{"formula": "Pt host with Zr solute at T = 850 K", "xc": "r²SCAN", "grain-boundary segregation free energy ΔG_seg [eV]": -0.230}